Computed values

gas-phase reaction Si(CF3)(OMe)3 → Si(CF3)(OMe)2 + OMe
functional: PBE0-D3(BJ)
R(Si-O_LG) in the reactant, LG = leaving group: 1.612 Å
total bond order to the leaving ligand (Wiberg-Mayer analysis): 0.80
k_rel (relaxed force constant) of the bond undergoing dissociation: 519 N/m
Bader fragment charge of the leaving ligand before dissociation: -0.80 e
unrelaxed electronic dissociation energy: 510 kJ/mol

gas-phase reaction SiH3(OPh) → SiH3 + OPh
functional: PBE0-D3(BJ)
R(Si-O_LG) in the reactant, LG = leaving group: 1.654 Å
total bond order to the leaving ligand (Wiberg-Mayer analysis): 0.76
k_rel (relaxed force constant) of the bond undergoing dissociation: 436 N/m
Bader fragment charge of the leaving ligand before dissociation: -0.83 e
unrelaxed electronic dissociation energy: 410 kJ/mol

the gas-phase reaction Si(OMe)3(OiPr) → Si(OMe)2(OiPr) + OMe
functional: PBE0-D3(BJ)
R(Si-O_LG) in the reactant, LG = leaving group: 1.626 Å
total bond order to the leaving ligand (Wiberg-Mayer analysis): 0.76
k_rel (relaxed force constant) of the bond undergoing dissociation: 491 N/m
Bader fragment charge of the leaving ligand before dissociation: -0.82 e
unrelaxed electronic dissociation energy: 516 kJ/mol

gas-phase reaction Si(NH2)(OMe)3 → Si(NH2)(OMe)2 + OMe
functional: PBE0-D3(BJ)
R(Si-O_LG) in the reactant, LG = leaving group: 1.634 Å
total bond order to the leaving ligand (Wiberg-Mayer analysis): 0.75
k_rel (relaxed force constant) of the bond undergoing dissociation: 474 N/m
Bader fragment charge of the leaving ligand before dissociation: -0.83 e
unrelaxed electronic dissociation energy: 511 kJ/mol

gas-phase reaction SiH3(OH) → SiH3 + OH
functional: PBE0-D3(BJ)
R(Si-O_LG) in the reactant, LG = leaving group: 1.649 Å
total bond order to the leaving ligand (Wiberg-Mayer analysis): 0.80
k_rel (relaxed force constant) of the bond undergoing dissociation: 463 N/m
Bader fragment charge of the leaving ligand before dissociation: -0.82 e
unrelaxed electronic dissociation energy: 507 kJ/mol

gas-phase reaction Si(OH)(OtBu)3 → Si(OtBu)3 + OH
functional: PBE0-D3(BJ)
R(Si-O_LG) in the reactant, LG = leaving group: 1.639 Å
total bond order to the leaving ligand (Wiberg-Mayer analysis): 0.77
k_rel (relaxed force constant) of the bond undergoing dissociation: 472 N/m
Bader fragment charge of the leaving ligand before dissociation: -0.82 e
unrelaxed electronic dissociation energy: 568 kJ/mol